DFT results

When a (10-1)-oriented surface of PbTi2O6 [C2/m] is calculated with r2SCAN+rVV10, the surface energy per unit area is 1.03 J/m2.

We ran the study of a defect (r2SCAN, against HSE06's band edges) on cobalt in an interstitial position in Bi10Mo3O24 [C2] and found that its defect formation energy at mid-gap under the most favorable growth conditions is 1.08 eV and its formation energy of the interstitial with the Fermi level at midgap, referenced to the pure element is 0.81 eV.

We ran DD-r2SCANH with spin-orbit coupling on ScInN2 [Pna21] and found that its theoretical Eg is 3.43 eV.

When a (015)-oriented surface of NbPd2 [Immm] is calculated with r2SCAN meta-GGA, the work function is 4.54 eV.

We ran r2SCAN meta-GGA on the neutral germanium vacancy in Ge5Te6 [R-3m] and found that its total magnetic moment change ΔM upon vacancy formation is 0.00 Bohr magnetons.

We ran r2SCAN meta-GGA on a (101)-oriented surface of LaCoAsH [P4/nmm] and found that its surface energy per unit area is 1.04 J/m2.

We ran r2SCAN+rVV10 on ZnSnSbP [I2_12_12_1] and found that its shear modulus is 33 GPa and its Young's modulus is 83 GPa.

We ran r2SCAN meta-GGA on Nb3GeN [Cmcm] and found that its ΔEf is -0.84 eV/atom.

When the neutral nitrogen vacancy in MgGa2SnN4 [I-42m] is calculated with r2SCAN meta-GGA (remark: unsure), the total magnetic moment change ΔM upon vacancy formation is 0.00 Bohr magnetons.

We ran r2SCAN meta-GGA on TiRhAs [Pnma] and found that its shear modulus is 82 GPa and its Young's modulus is 216 GPa.

We ran r2SCAN meta-GGA on a (10-10)-oriented surface of Ti4GeN3 [P6_3/mmc] and found that its H2 adsorption energy ΔE_ads in the molecular state from r2SCAN is -0.23 eV.

When Hf6ON [R-3] is calculated with r2SCAN+rVV10, the shear modulus is 91 GPa and the Young's modulus is 231 GPa.